Calculated properties

| Crystal | Case | Functional | Remark | Result |
|---|---|---|---|---|
| amorphous-phase Y$_2$O$_3$ | reaction Y-O + NH3 → Y-NH2 + H-O of one molecule with one Y-O bond, for a single typical 2.21 Å bond, target Y 6-fold coordinated by O, leaving O 4-fold by Y at 94°, 106° and 132° to the bond | transition-state theory on r2SCAN+rVV10 | not checked against measurements; a learned potential made the glass; other bonds change too; the search is unsure in glasses with a metal; the highest of 2 saddles; the attacked bond doesn't fully break; includes a lasting rearrangement of the glass; no tunnelling or back reaction | common logarithm of the rate per bond in s⁻¹ at sorption equilibrium with 1 bar of gas at 400 °C -10.1; common logarithm of the rate per bond in s⁻¹ at sorption equilibrium with 1 bar of gas at 900 °C -3.6 |
| amorphous-phase Zn$_2$SiO$_4$ | reaction Si-O + NH3 → Si-NH2 + H-O of one molecule with one Si-O bond, one typical bond, r(Si–O) = 1.61 Å, CN(attacked Si) = 4 O, CN(leaving O) = 1 Si + 2 Zn, θ at O = 108°, 143° relative to the bond | transition-state theory on r2SCAN+rVV10 | not checked against measurements; a learned potential made the glass; other bonds change too; may be several orders of magnitude too high; the search is unsure in glasses with a metal; the attacked bond doesn't fully break; no tunnelling or back reaction | common logarithm of the rate per bond in s⁻¹ at sorption equilibrium with 1 bar of gas at 25 °C -27.8 |
| amorphous-phase InGaZnO$_4$ | reaction Zn-O + NH3 → Zn-NH2 + H-O of one molecule with one Zn-O bond, typical Zn–O bond of 1.97 Å, with 5 O around the attacked Zn and 1 Ga, 1 Zn and 1 In on the leaving O, at angles of 99° and 126° to the bond | transition-state theory on r2SCAN+rVV10 | not checked against measurements; a learned potential made the glass; other bonds change too; may be several orders of magnitude too high; the search is unsure in glasses with a metal; the attacked bond doesn't fully break; no tunnelling or back reaction | common logarithm of the rate per bond in s⁻¹ at sorption equilibrium with 1 bar of gas at 25 °C -30.1 |
| amorphous-phase ZnSnO$_3$ | reaction Zn-O + H2 → Zn-H + H-O of one molecule with one Zn-O bond, attack on Zn in one ZnO4 unit, breaking a representative 2.07 Å bond to O with 3 Zn and 1 Sn neighbors at 80°, 109° and 125° to that bond | transition-state theory on r2SCAN+rVV10 | not checked against measurements; a learned potential made the glass; other bonds change too; the search is unsure in glasses with a metal; reducing the cations instead may be far more favourable; the energy may include a settling of the glass; a higher saddle may lie on the way; no tunnelling or back reaction | common logarithm of the rate per bond in s⁻¹ at sorption equilibrium with 1 bar of gas at 400 °C -7.2; common logarithm of the rate per bond in s⁻¹ at sorption equilibrium with 1 bar of gas at 900 °C -1.3 |
| amorphous GeSe2 | reaction Ge-Se + H2S → Ge-SH + H-Se of one molecule with one Ge-Se bond, at one 2.39 Å bond picked as typical, with the attacked Ge bonded to 4 Se, and the leaving Se to 1 Se and 1 Ge at an angle of 102° to the bond | transition-state theory on r2SCAN+rVV10 | not checked against measurements; a learned potential made the glass; the highest of 3 saddles; includes a lasting rearrangement of the glass; no tunnelling or back reaction | common logarithm of the rate per bond in s⁻¹ at sorption equilibrium with 1 bar of gas at 400 °C -5.9; common logarithm of the rate per bond in s⁻¹ at sorption equilibrium with 1 bar of gas at 900 °C -1.2 |